| Formula | Space group | System | Method | Result | observed |
|---|---|---|---|---|---|
| Ac3In intermetallic | P6_3/mmc, no. 194 | neutral Ac vacancy, 24 atoms per supercell | PBEsol | DOS within ~0.4 eV of EF 1.140 states/eV per atom | - |
| barium telluride (Ba2Te3) | I4_1md, no. 109 | (110)-oriented surface, 9.4-Å-thick slab | PBE | mean nearest-neighbour distance 3.168 Å; slab thickness between the outermost nuclei 8.868 Å; minimum interatomic distance 2.813 Å | - |
| GeSi2N4 | P21/m | (010) surface, 4.4 Å film | HSE06 | EA 4.82 eV | - |
| ordered In0.75Ga0.25As0.5Sb0.5 | Cm, no. 8 | - | r2SCAN | minimum interatomic distance 2.464 Å | - |
| TiWRh2 intermetallic | P4/mmm, no. 123 | - | PBEsol | DOS within ~0.2 eV of EF 0.870 states/eV per atom; average Fermi velocity 3.920 10⁵ m/s | - |
| wurtzite AlAs | P6_3mc, no. 186 | - | PBE0 | computed largest gap near EF 3.312 eV; computed energy gap between occupied and unoccupied states 3.312 eV | AlAs (cubic, F-43m): band gap = 2.16 eV (indirect) |
| cotunnite-type CaH2 | Pnma, no. 62 | (010)-oriented surface, 5.3-Å-thick slab | PBE | EA 1.02 eV | - |
| TiTaO4 | I41md | (110) surface, 9.5 Å film | PW91 | EA 4.53 eV | - |
| wolframite-type ScTaO4 | P2/c, no. 13 | - | r2SCAN | cell volume per atom 11.6 Å3/atom | - |
| ordered Sc0.5Ga0.5N | P3m1, no. 156 | (11-20)-oriented surface, 5.0-Å-thick slab | PBEsol | computed VBM–CBM gap 1.58 eV | - |
| indium aluminum oxide (InAlO3) | C2/m, no. 12 | - | MACE-MPA-0 (machine-learned potential) | lowest zone-center optical phonon frequency (negative if imaginary) 78.75 1/cm | - |
| Au3Cu | P4/mmm | Zn substituting for Au (site 1 of 2), under +1.5% of biaxial strain in the (001) plane, 1 in 24 | PBE | unit-cell parameter a 4.106 Å; lattice constant c 3.977 Å; average of the 12 shortest interatomic distances from the doping site 2.837 Å; relative variation of the volume per atom -0.641 % | - |